[DFT (PBEsol)] Al₉Y₂Ca (space group R3̄m, No. 166), tungsten substitutional on calcium, 1 in 4 (remark: doubtful): substitution energy = 2.8 eV
[r2SCAN+SOC] Ga₂TaTi₃C₂ (space group P3m1, No. 156), nitrogen substitutional on carbon (next to 6 Ti), 1 in 8: substitution energy = -2.0 eV
[HSE06 hybrid DFT] AlNb₂C MAX phase, magnesium substitutional on aluminum, 1 in 8: substitution energy = 1.1 eV
[SevenNet-l3i5 (machine-learned potential)] ReTaS₄ (space group P1̄, No. 2), bromine substitutional on sulfur (site 3 of 4), 1 in 24 (remark: doubtful: it includes the strain energy of another functional's geometry): substitution energy = 0.1 eV
[SOGGA11] Ga4NPAs2 (space group Amm2), Te substituting for As, 1 in 8 (remark: doubtful: it includes the strain energy of another functional's geometry): substitution energy = 0.0 eV
[DFT-LDA] Sc₂SbTe (space group P4/mmm, No. 123), sulfur substitutional on tellurium, 1 in 8 (remark: doubtful: it includes the strain energy of another functional's geometry): substitution energy = -1.6 eV
[optPBE-vdW] GeBi4STe6 (space group P-3m1), Cl substituting for Te (site 3 of 3), 1 in 18 (remark: doubtful: it includes the strain energy of another functional's geometry): substitution energy = -0.6 eV
[r2SCAN+rVV10+SOC] Pt3Si (space group Pnma), Ge substituting for Si, 1 in 8 (remark: doubtful: it includes the strain energy of another functional's geometry): substitution energy = 1.0 eV
[WC] cuprous nitrate (space group R3̄c, No. 167), cadmium substitutional on copper, 1 in 8 (remark: doubtful: it includes the strain energy of another functional's geometry): substitution energy = -0.5 eV
[AM05] G-phase Al₁₆Co₇Ti₆, manganese substitutional on cobalt (site 1 of 2), 1 in 7 (remark: doubtful: it includes the strain energy of another functional's geometry): substitution energy = 1.5 eV
[HSE06 hybrid DFT] W₃NbSe₆Te₂ (space group Pm, No. 6), molybdenum substitutional on tungsten (site 1 of 3), 1 in 6 (remark: doubtful: it includes the strain energy of another functional's geometry): substitution energy = -0.4 eV
[r2SCAN meta-GGA] Cs₂GeAs₂ (space group Ibam, No. 72), sulfur substitutional on arsenic, 1 in 12: substitution energy = -0.5 eV
[MACE-MPA-0 (machine-learned potential)] Sc₂YN₃ (space group Cmcm, No. 63), carbon substitutional on nitrogen (next to 4 Sc and 1 Y), 1 in 18: substitution energy = 3.9 eV
[PET-MAD-S 1.6 (machine-learned potential)] In₃Te₄ (space group R3̄m, No. 166), hafnium substitutional on indium (site 2 of 2), 1 in 12 (remark: doubtful: it includes the strain energy of another functional's geometry): substitution energy = -1.2 eV
[SevenNet-0+D3(BJ) (machine-learned potential)] Ca2AsH (space group Cmcm), Pb substituting for Ca (12-fold site), 1 in 16: substitution energy = 2.2 eV
[r2SCAN meta-GGA] Ga₁₂PtY₄ (space group Im3̄m, No. 229), tin substitutional on gallium (12-fold site), 1 in 24 (remark: doubtful): substitution energy = 0.7 eV
[DFT (PBEsol)] Al₃Ga₅N₇P (space group P3m1, No. 156), germanium substitutional on gallium (site 3 of 5), 1 in 15: substitution energy = 2.5 eV
[DFT-LDA] Ag₃NaS₂ (space group Fd3̄m, No. 227), gold substitutional on silver, 1 in 12 (remark: doubtful: it includes the strain energy of another functional's geometry): substitution energy = 0.2 eV
[DFT (PBEsol)] Zn₅Ag₂Au₅ (space group C2/m, No. 12), cobalt substitutional on gold (next to 4 Ag, 2 Au and 6 Zn), 1 in 15: substitution energy = 1.0 eV
[DFT (PBEsol)] Zn₃Cu₂Y (space group P6/mmm, No. 191), platinum substitutional on copper, 1 in 12: substitution energy = -1.2 eV
[MS-PBEl] GaY₂Si₂ (space group P4/mbm, No. 127), tin substitutional on gallium, 1 in 6 (remark: doubtful: it includes the strain energy of another functional's geometry): substitution energy = 0.1 eV
[HSE06 hybrid DFT] In₈RhLa₂ (space group Cmmm, No. 65), tin substitutional on indium (site 1 of 3), 1 in 24: substitution energy = -0.1 eV
[MACE-MPA-0 (machine-learned potential)] Sc₂GeS (space group R3̄m, No. 166), chlorine substitutional on sulfur, 1 in 7: substitution energy = 0.8 eV
[r2SCAN meta-GGA] AlGa₃N₃P (space group R3m, No. 160), carbon substitutional on nitrogen, 1 in 12: substitution energy = 3.0 eV